Ba<sub>2</sub>CuPt [P2<sub>1</sub>/m, monoclinic]
functional: r2SCAN
closest Pt–Cu contact distance: 2.64 angstrom
closest Ba–Cu contact distance: 3.20 angstrom

B<sub>2</sub>Ir<sub>2</sub>NpRh [Cmmm, orthorhombic]
functional: r2SCAN
closest Ir–B contact distance: 2.21 angstrom
closest Rh–B contact distance: 2.21 angstrom
shortest Np–Np distance: 3.07 angstrom